{"compound": "La2ZrS5", "space_group": "Pnma", "system": "temperature: 300 K", "method": "r2SCAN", "phonon thermal conductivity [W m-1 K-1]": 2.2, "lattice thermal conductivity without isotope scattering [W m-1 K-1]": 2.2, "lattice thermal conductivity κL for 100 nm grains [W m-1 K-1]": 1.6, "thermal diffusivity of the lattice [mm²/s]": 1.3, "volumetric heat capacity at constant volume [MJ/(m³ K)]": 1.72, "mode-heat-capacity-weighted average anharmonic linewidth as a percentage of frequency": 2.0}